Calculated properties

thermal ALD of TiAl on Al-terminated γ-TiAl(110) from TiCpCl3, then AlH3(N(CH3)3), doses: 10 Pa for 2 s then 100 Pa for 10 s, with 5 s purges / a mean-field microkinetic model on RPBE//rev-vdW-DF2 (worse than guessing on published processes) (remark: this model missed its lab check; the model has no sink for the precursor's carbon, so any that stays limits growth; the cycles deposit an excess of the co-reactant's metal; the co-reactant alone keeps depositing its own metal) / net Al growth per cycle (300 °C): 17 atoms/nm² / net Ti growth per cycle (300 °C): 0.00 atoms/nm² / net Al growth per cycle (400 °C): 570 atoms/nm² / net Ti growth per cycle (400 °C): 0.00 atoms/nm²
thermal ALD of RuAl on Al-terminated RuAl(100) from Ru(Me-amd)2(CO)2, then AlH3(N(CH3)3), doses: 10 Pa for 2 s then 100 Pa for 10 s, with 5 s purges, Me-amd: N,N'-dimethylacetamidinate / a mean-field microkinetic model on optB88-vdW//rev-vdW-DF2 (worse than guessing on published processes) (remark: this model missed its lab check; depends on steps whose barriers are unknown; growth from the precursor alone may be false; the precursor already loosens a ligand as it lands; the model has no sink for the precursor's carbon, so any that stays limits growth; some by-products' volatility is assumed; no growth of RuAl, with solid C favoured; that may be false, as this functional puts deposition too far uphill; not yet steady) / net Al growth per cycle (100 °C): 0.0076 atoms/nm² / net Ru growth per cycle (100 °C): 0.00 atoms/nm²
thermal ALD of NiAl on Al/Ni-terminated NiAl(110) from Ni(tmeda)Cl2, then AlCl3, then H2, doses: 10 Pa for 2 s then 100 Pa for 10 s then 100 Pa for 10 s, with 5 s purges, tmeda: tetramethylethylenediamine / a mean-field microkinetic model on r2SCAN+rVV10//rev-vdW-DF2 (worse than guessing on published processes) (remark: this model missed its lab check; the model has no sink for the precursor's carbon, so any that stays limits growth; the precursor may be bound too weakly, as this method favours another spin; no growth of NiAl; that may be false, as this functional puts deposition too far uphill) / net Al growth per cycle (100 °C): 0.00 atoms/nm² / net Ni growth per cycle (100 °C): 0.00 atoms/nm²
thermal ALD of CuAl2 on Al-terminated θ-CuAl2(001) from Cu(hfac)2, then Al(C2H5)3, doses: 10 Pa for 2 s then 100 Pa for 10 s, with 5 s purges, hfac: hexafluoroacetylacetonate / a mean-field microkinetic model on optB88-vdW//rev-vdW-DF2 (worse than guessing on published processes) (remark: this model missed its lab check; the precursor already loosens a ligand as it lands; the model has no sink for the precursor's carbon, so any that stays limits growth; saturation is unsure, as dense layers rebuild the surface; no growth of CuAl2, with solid C favoured; that may be false, as this functional puts deposition too far uphill; the co-reactant alone keeps depositing its own metal) / net Al growth per cycle (300 °C): 0.00 atoms/nm² / net Cu growth per cycle (300 °C): 0.00 atoms/nm² / net Al growth per cycle (400 °C): 0.00 atoms/nm² / net Cu growth per cycle (400 °C): 0.00 atoms/nm²